Simulation summary

amorphous Ga-Zn mixed oxide with a molar Ga-to-Zn ratio of 1:5, O atom (bonded to 1 Ga and 3 Zn; 2.82 Å from the defect) at an O vacancy (charge 0; the missing O was bonded to 4 Zn; nearest metals Zn at 1.5 Å, Zn at 1.6 Å, Zn at 2.3 Å, Zn at 2.4 Å and Zn at 3.6 Å); LAK on r2SCAN geometries (remark: such values missed their lab check; a learned potential made the glass); ¹⁷O C_Q -3.04 MHz
wz-ZnO with a cation-site Mg concentration of 66.7%, (0001) film, -2% biaxial strain, one Mg32Zn16O48 SQS, lowest-barrier unconstrained switching path found, 48 f.u.; GGA-PBEsol (remark: not checked against measurements); ferroelectric switching energy barrier 62.0 meV per formula unit
N_O in amorphous In-Ga-Zn-O (In:Ga:Zn = 3:1:2), on a fourfold-coordinated O site with In neighbors at 2.10, 2.18, 2.21 and 2.27 Å in the defect-free host; HSE (remark: a learned potential made the glass; not checked against measurements, and a related check on crystals missed; one site in one model); ΔE_rxn of O vacancy filling (½N2 reference, charge 0 → -1, E_F = E_C, negative when favored) 0.40 eV; ΔE_rxn of O vacancy filling (½N2 reference, charge +2 → -1, E_F = E_C, negative when favored) 0.78 eV
nickel monoaluminide (NiAl) [Pm-3m], O_i defect, another low-energy site, O coordinated by 3 Al and 2 Ni, 1.47 Å from the closest ideal Ni lattice site; r²SCAN; lowest of the three local vibrational mode energies of O (host atoms fixed) 27 meV; intermediate ħω of the three localized O modes in a rigid host lattice 55 meV; energy of the highest of the three local vibrational modes of O in a frozen host lattice 73 meV